Calculations on tetragonal La1 Mn2 Na1 O6 (P4/mmm, no. 123) (-1.6% uniaxial strain along [110]) with MACE-MPA-0 (machine-learned potential) (remark: not the ground state) yield an elastic strain energy of 2.143 meV per atom and a uniaxial normal stress (compression negative) of -3.774 GPa.
With DFT-PBEsol, we obtain for tetragonal Ag1 Cl6 Cs2 Sc1 (P4/mmm, no. 123) (+0.75% biaxial strain in the (001) plane) an elastic strain energy of 0.673 meV per atom and an average in-plane normal stress (+ tensile, − compressive) of 0.533 GPa.
Calculations on trigonal Te (P3221) (+3.6% uniaxial strain along [0001]) with DFT-r2SCAN yield an elastic strain energy of 5.962 meV per atom and a uniaxial normal stress (compression negative) of 1.544 GPa.
With PET-OMAD-S (machine-learned potential), we obtain for monoclinic O1 S3 Zn4 (Cm, no. 8) (-2.4% biaxial strain in the (010) plane) an elastic strain energy of 8.863 meV per atom and an average in-plane normal stress (+ tensile, − compressive) of -3.335 GPa.
Calculations on zinc-blende ZnS (+2.4% uniaxial strain along [111]) with WC yield an elastic strain energy of 4.190 meV per atom and a uniaxial normal stress (compression negative) of 2.909 GPa.
Calculations on rhombohedral WS2 (-2% biaxial strain in the (10-10) plane) with GFN1-xTB (tight binding) yield an elastic strain energy of 6.857 meV per atom and an average in-plane normal stress (+ tensile, − compressive) of -3.436 GPa.
With PET-MAD-S 1.6 (machine-learned potential), we obtain for trigonal ordered W0.5Mo0.5Al5 (P312, no. 149) (-0.5% uniaxial strain along [1-100]) an elastic strain energy of 0.231 meV per atom and a uniaxial normal stress (compression negative) of -1.019 GPa.
With DFT-r2SCAN, we obtain for trigonal ordered Ga0.5Al0.5N (P3m1, no. 156) (+1% biaxial strain in the (0001) plane) an elastic strain energy of 2.920 meV per atom and an average in-plane normal stress (+ tensile, − compressive) of 4.513 GPa.